## Mg$_{3}$Zn$_{3}$S$_{5}$Se [P3m1], neutral V$_\text{Zn}$ (next to 4 S), cell size N$_{atoms}$ = 36
PBE results
remark: doubtful: the moment doesn't fit the electron count, so bands are partly filled on this k-mesh
total spin moment per cell: 1.559 μ_B
highest spin moment of any atom: 0.208 μ_B

## W$_{2}$AlGaB$_{2}$ [C2], Zn$_\text{Al}$, site fraction 1/5
r2SCAN+SOC results
remark: doubtful: it includes the strain energy of another functional's geometry
substitution energy: 0.45 eV